Compound; Symmetry; Case; Theory; Remark; Result
carbon; Fd-3m; zinc on a lattice site, charge-state-specific ground-state geometry; HSE06; -; "ε(-1/-2) − E_VBM at ΔV/V = -1.5% (hydrostatic) 3.046 eV; ε(-1/-2) − E_VBM at ΔV/V = +1.5% (hydrostatic) 3.013 eV; (-1/-2) transition level above the valence band maximum under -2% biaxial (001) in-plane strain, for the lowest-energy orientation 3.027 eV; (-1/-2) transition level above the valence band maximum under +2% biaxial (001) in-plane strain, for the lowest-energy orientation 2.888 eV; defect level E(-1/-2) − E_v in the most stable orientation, uniaxially stressed along [110] to -1% strain 3.063 eV; defect level E(-1/-2) − E_v in the most stable orientation, uniaxially stressed along [110] to +1% strain 2.997 eV"
AlN(0001), with NH2 on three in four of the top Al atoms and NH3 on the rest; -; -; r2SCAN+rVV10; "the slab has an unscreened polarization field; a thin slab's edges, which may be those of its other face"; absolute VBM position (vacuum level = 0) -5.17 eV
elementary step Si3H8* + Cl* → SiH3SiH2SiH2* + HCl* on Co/Si-terminated CoSi(100); -; -; harmonic transition-state theory on optB88-vdW//rev-vdW-DF2; "the same calculation in rev-vdW-DF2 missed its lab check on barriers; an adsorbate has partly split"; "log10 of the forward rate coefficient in s⁻¹ per surface site at 200 °C, for unit coverages of the reactants 1.6; log10 of the forward rate coefficient in s⁻¹ per surface site at 300 °C, for unit coverages of the reactants 3.6; log10 of the forward rate coefficient in s⁻¹ per surface site at 400 °C, for unit coverages of the reactants 5.1; log10(k_rev/s⁻¹) at 300 °C, per site at unit coverages 9.7"
otherwise H-covered Si(001)-2×1; -; "band of the Si-H stretch of SiH2 bonded to two Si (the higher in wavenumber of 2 such; one mode per cell) at the reacting site before the step Cl* + H* → HCl(g) (with both atoms from the first of two neighbouring top atoms that aren't dimerised (SiH-Cl and SiH-H); each site atom also has an outer H), 2.4 nm² cell"; PBEsol; not checked against measurements; infrared intensity I_⊥ (per cell, field perpendicular to the surface plane) 2.2 km/mol
amorphous In2O3; -; "In atom (bonded to 6 O; 2.74 Å from the defect) at interstitial H (charge -1; as a hydroxyl; nearest metals In at 2.3 Å, In at 2.6 Å, In at 2.7 Å, In at 2.8 Å and In at 3.0 Å)"; LAK on r2SCAN geometries; "such values missed their lab check, which had only other elements; a learned potential made the glass; it may ionize in a larger cell; metals trap two of the electrons, and in HSE06 such forms are almost never as stable as charge +1; includes a lasting rearrangement of the glass"; ¹¹⁵In C_Q 323 MHz
amorphous Ta2O5 with 4.7 OH/nm²; -; "reaction [C2H3O2]H* + Hf(NMe2)4 → [C2H3O2]Hf(NMe2)3* + HNMe2 (Hf(NMe2)4 = tetrakis(dimethylamido)hafnium) at a full inhibitor layer of acetic acid (bound by AcOH + OH* → C2H3O2* + H2O; 3.9 per nm²), cell footprint 1.27 nm²"; optB88-vdW//r2SCAN+rVV10; "not checked against measurements; one patch of a glass that a learned potential made; the slab has a lower form"; "reaction energy to the adsorbed products, relative to the separated reactants -2.94 eV; reaction energy from the separated reactants to the separated products -2.12 eV"
(Ca, Zr) co-doped layered hexagonal Al0.75Sc0.25N with 2.08% Ca and 2.08% Zr on the cation sites, layers held flat; -; relaxed lattice parameters and positions (zero stress), one Al34Sc12ZrCaN48 SQS, no configurational averaging; HSE06 on r2SCAN+rVV10 geometries; this method missed its lab check; theoretical band gap (counting any defect levels) 3.04 eV
Si3N4; P63/m; β-Si3N4-type structure, in biaxial tension in (10-10), equal strains in the plane, free along its normal; PBEsol; past the peak, where the crystal may have given way; average in-plane true stress at 12% biaxial strain 32.3 GPa
methylated amorphous SiO2 as a model for SiOCH, with 2.8 Si–CH3 nm⁻² and 1.4 OH nm⁻²; -; reaction O-H* + RuCp2 → O-Ru(C5H5)* + CpH (RuCp2 = bis(cyclopentadienyl)ruthenium), supercell area 1.45 nm², p_gas = 10 Pa; transition-state theory on rev-vdW-DF2//r2SCAN+rVV10; "this method missed its lab check on sticking probabilities; a lower path may exist; one patch of a glass that a learned potential made; the slab may have a lower form"; "log10 of the net rate per site in s⁻¹ at 150 °C, ignoring competing reactions -18.5; log10 of the net rate per site in s⁻¹ at 250 °C, ignoring competing reactions -14.1; log10 of the net rate per site in s⁻¹ at 350 °C, ignoring competing reactions -11.3; log10 of the net rate per site in s⁻¹ at 450 °C, ignoring competing reactions -9.6"
BaTiO3 with the perovskite structure; -; (001) film at +1% biaxial strain, space group Amm2, pseudocubic axes a ≤ b, single domain at 0 K and fixed strain; PBEsol; "the same calculation in r2SCAN+rVV10 missed its lab check; a very soft mode makes the permittivity uncertain normal to the film; functionals disagree over twofold along one direction; the cell is polar, so this may be a frozen ferroelectric's response"; "smallest eigenvalue of the static dielectric tensor 27.4; middle eigenvalue of the static dielectric tensor 45.7; static relative permittivity ε_r (maximum principal value) 950"
Ir; Fm-3m; free-standing 0.68 nm thick (110) film, 5 atomic layers, with 9.5 F atoms/nm² adsorbed in an ordered layer on the top face; r2SCAN; "not checked against measurements; magnetic here, unlike the bulk, perhaps spuriously"; E_ads per F atom (vs. ½ F2, negative = exothermic, ZPE excluded) -2.96 eV
B-site Mo substitutional in a freestanding hexagonal BN sheet; -; -; HSE06; -; "thermodynamically stable charge state with the Fermi level at mid-gap 0.00 e; stable charge state, max. 1 e; lowest thermodynamically stable charge state -1 e"
LuSi; Cmcm; Lu on Si's site paired with one Si vacancy; RPBE; not checked against measurements; pair binding energy (positive = bound) for Si vacancy and Lu on Si's site 1.37 eV
Si/Cu(111) (fcc) with one Si adatom per cell; -; surface area per cell: 89 Å²; PBEsol + Boltzmann transport; the same calculation in r2SCAN missed its lab check; "complement of the specularity parameter, 1 - p (0 for specular scattering) 0.520; one surface's contribution to (ρ − ρ_0)d in a thick film 6.01 μΩ cm nm; diffuse-scattering cross-section of a single defect 28.3 Å²; Δ(ρt)/n_d with n_d in nm⁻² (clean surface as reference) 3.27 μΩ cm nm"
[MoO3(C2H4NO2)(C2H5NO2)]⁻ dissolved in water; -; "distorted octahedral, singlet, ligand bound by 1 amine N and 2 carboxyl O, protonated at amine N; ligand, in any protonation state: glycinate"; B3LYP-D4/C-PCM with no outer waters; -; highest harmonic vibrational frequency 3561 cm^-1
the gas-phase ion-pair formation e⁻ + B(CF3)Cl2 → B(CF3)Cl⁺ + Cl⁻ + e⁻; -; -; B2GP-PLYP-D3(BJ)//ωB97X-D3(BJ); not checked against measurements; thermodynamic energy threshold E_thr at 0 K 9.81 eV
non-crystalline In–Ga–Zn oxide with [In]:[Ga]:[Zn] = 2:1:3; -; "O vacancy (charge +1; the missing O was bonded to 1 In and 2 Zn; nearest metals Zn at 1.6 Å, In at 2.0 Å, Zn at 2.5 Å, Zn at 3.3 Å and Zn at 3.4 Å)"; LAK on r2SCAN geometries; "not checked against measurements; a learned potential made the glass; the structure isn't a minimum in HSE06; it may ionize in a larger cell; this form is never the stable one in HSE06"; "rms width of the whole ESR spectrum from In, Ga and H hyperfine coupling 232.1 mT; standard deviation σ of the entire In, Ga and H hyperfine pattern in ESR after removing the nucleus with the largest contribution 13.5 mT; spin participation number divided by the number of atoms in the cell (N ≈ 160) 0.051"
bare (100)-oriented TiN surface; -; ordered monolayer of the phosphonic acid C4H11O3P (R-PO(OH)2 → RPO3H* + ½ H2, R = butyl), surface density 3.2 molecules per nm², 2 in each cell; rev-vdW-DF2; -; "number of gauche defects in the tails 0 per cell; mean molecule–substrate bond count 2 per molecule; average O–Ti bond length (molecule–surface) 2.08 angstrom"
gaseous ZnEt(OH)⁺; -; doublet, cation of: ethyl(hydroxo)zinc; ωB97X-D3(BJ); -; "Hirshfeld charge on Zn 0.77 e; Hirshfeld charge of the ethyl ligand 0.42 e; OH group charge (Hirshfeld) -0.19 e; Hirshfeld ρ_s(Zn) 0.18; Hirshfeld spin population summed over the atoms of the ethyl ligand 0.74; Hirshfeld ρ_s(OH ligand) 0.08"
the aqueous cleavage of the Hf-O bond of HfF3-OSi(OH)3 (a cluster model of a silicate of Hf) by HF2⁻; -; 3 further explicit waters, etchant at 1 mol/L, a path on which the metal first binds the new group; ωB97M-V/SMD//B3LYP-D4; "this method missed its lab check; the metal has fewer neighbors than in many solids, so may react far more easily than its film; the metal may hold too few waters; ωB97M-V's barriers on metals are below measured ones; forms with a further bridge, which can be much lower, were left out"; "gas-phase electronic contribution to ΔG‡ at 25 °C 8.9 kJ mol⁻¹; solvation part of ΔG_act (continuum model, T = 25 °C) 30.4 kJ mol⁻¹; zero-point vibrational energy (ZPVE) contribution to the Gibbs energy of activation at 25 °C 2.0 kJ mol⁻¹; thermal enthalpy contribution to the Gibbs free energy of activation at 25 °C -0.1 kJ mol⁻¹; entropic contribution (−TΔS‡) to the Gibbs free energy of activation at 25 °C -1.1 kJ mol⁻¹"
solid Au2(C10H17N2)2 (C10H17N2 has SMILES CC1(C)CC2CC(C)(C)[N-]C2=N1); -; molecular crystal, orthorhombic, Pbca, Z = 4; rev-vdW-DF2; -; "crystal density 2.178 g/cc; shortest lattice parameter 10.744 angstrom; intermediate unit cell dimension 11.655 angstrom; longest unit-cell edge 17.641 angstrom"
orthorhombic-phase Hf0.5Zr0.5O2 layer contacted on both sides by W(001), with oxygen added at 6.0 atoms nm⁻²; -; "O atom (bonded to 2 Hf at 2.06 to 2.21 Å and 2 Zr at 2.22 to 2.66 Å; 2.1 Å from the defect's centre; 4.0 Å into the orthorhombic Hf0.5Zr0.5O2 from the electrode's outer plane that the polarization points away from) at an O vacancy (3.9 Å into the orthorhombic Hf0.5Zr0.5O2 from the electrode's outer plane that the polarization points away from) in a stack"; r2SCAN ΔSCF; "atoms' shifts narrowly missed their lab check; one small model of the interface; the stack has a lower, rebuilt form; includes a wider rearrangement of the stack; the oxide's binding energies are probably too high"; O 1s CEBE (zero at E_F, scale calibrated to one measured line) 530.88 eV
removal of one fluorine atom from an isolated SnF2(NH2)2 molecule to leave SnF(NH2)2; -; -; CCSD(T)//ωB97X-D3(BJ); not checked against measurements; BDE(0 K) 4.99 eV
Nb; Im-3m; W on Nb's site next to a vacancy of Nb, in the lowest form on its migration path; r2SCAN; "a rival form or path lies close; the same calculation in PBEsol missed its lab check"; elastic dipole P, with P_ij = P δ_ij (positive for expansion of the host) -11.0 eV
rhodium monosilicide; Pnma; H trapped at a vacancy of Rh, H coordinated by 1 Rh and 1 Si, vacancy formation energy included, H referenced to H2 gas and removed Rh to elemental Rh; RPBE on rescaled r2SCAN geometries; not checked against measurements; "energy of solution ΔE_sol (ZPE not included) 3.04 eV; zero-point-corrected dissolution energy (zero-point term from r²SCAN) 3.10 eV"
InGaZnO4 (R3m) with W on 25% of the Ga sites (3.1×10²¹ cm⁻³); -; crystal with Ga and Zn in separate layers, periodic array of neutral dopants, at the undoped r2SCAN lattice, site symmetry m, no spin-orbit coupling; TASK on r2SCAN geometries; "not checked against measurements; another form is close in energy, and other methods may prefer it; dopant states pin the Fermi level, so the carrier count is an estimate"; "magnetic moment per impurity atom 2.88 μ_B; on-site magnetic moment of tungsten 2.09 μ_B; moment carried by the atoms neighbouring tungsten 0.07 μ_B"
regular Si-Si bond near the SiO2/Si(001) interface; -; 0.2 Å into the amorphous SiO2 from interface 2, total charge +1, reaction: Si-H-Si → Si-Si + H on a nearby anion; r2SCAN + transition-state theory with a kT/h prefactor; "one path at one site in one model; not checked against measurements"; "log10 of the ZPE-corrected forward rate constant in s⁻¹ at 125 °C -5.9; log10 of the ZPE-corrected forward rate constant in s⁻¹ at 400 °C 2.0"
interstitial H in non-crystalline In-Zn oxide of metal ratio In:Zn = 1:3; -; total charge 0, r(H–Zn)₁ = 1.63 Å, r(H–Zn)₂ = 1.70 Å, r(H···O) = 2.42 Å to the nearest O; r2SCAN; a learned potential made the glass; net Bader charge of H -0.31 e
Zr(NEtMe)4 adsorbed on amorphous Al2O3 with 7.2 OH per nm²; -; intact molecule, surface coverage 0.45 nm^-2; r2SCAN+rVV10; "one small patch, and a learned potential made the glass; the surface is metastable, as it has a lower form; at best metastable, as a reacted form is lower in r2SCAN+rVV10; a bond of the surface opens"; "shortest Zr-O bond length between adsorbate and surface 2.57 angstrom; shortest N-Al bond length between adsorbate and surface 1.96 angstrom; shortest O-H···N hydrogen bond length, from surface H to acceptor N 2.10 angstrom; largest Zr-N bond length change, adsorbed minus free molecule 0.272 angstrom; largest C-N bond length change, adsorbed minus free molecule 0.030 angstrom; largest change in C-C bond length on adsorption -0.010 angstrom"
amorphous InGaZnO4 of low density (5.24 g/cm³); -; "Ga atom (bonded to 4 O; 2.78 Å from the defect) at an O vacancy holding two H (charge 0; as two H on metals; the missing O was bonded to 2 Ga and 2 Zn; nearest metals Ga at 1.8 Å, Zn at 2.1 Å, Ga at 2.7 Å, Zn at 2.7 Å and Zn at 3.6 Å)"; r2SCAN; "such values missed their lab check; a learned potential made the glass; includes a lasting rearrangement of the glass"; "C_Q(⁷¹Ga) -17.5 MHz; asymmetry parameter η of the electric field gradient tensor 0.77"
interstitial N2 molecule in a-GaZnO with Ga:Zn = 5:1; -; for E_F at the CB minimum and a reservoir of N2 gas, at the edge of a void where it settles at charge 0 as undissociated N2, one N having zero metal coordination and its partner attached to Zn at 2.44 Å; r2SCAN; "a learned potential made the glass; not checked against measurements; without dispersion; one site in one model"; E^f (q = 0) 1.70 eV
Hf0.5Zr0.5O2 doped with 12.5% Mo (cation-site basis) in the polar orthorhombic Pca2_1 phase, with 6.25% cation vacancies (cation-site basis) as charge compensation; -; stress-free, single Zr14Hf12Mo4O64 special quasirandom structure, collective polarization reversal through the Pbcm intermediate with oxygen crossing the cation planes; r2SCAN+rVV10; -; "V_TS per cation 32.78 Å^3; theoretical band gap (at the transition state) 1.63 eV"